First-principles data

Task: estimate the HSE06 hybrid DFT result for a free-standing 2D crystal of S1 Se3 Ti2.
Answer: calculated Eg 0.00 eV

Q: What does r2SCAN meta-GGA give for La1 S8 Sc1 Ta2 (Cm)?
A: The volume per atom is 24.2 Å³/atom.

Q: What does optB88-vdW give for As1 O8 P1 Sc2 (I-4m2) ([100] axis strained uniaxially by +2%)?
A: The harmonic mean of the directional hole effective masses is 2.946 m_e.

Task: estimate the r2SCAN+SOC result for CrMoN2 (P-3m1) (+3% biaxial strain in the (0001) plane, other dimensions held) (remark: doubtful).
Answer: DOS within ~0.2 eV of EF 0.722 states/eV per atom and average Fermi velocity 4.064 10⁵ m/s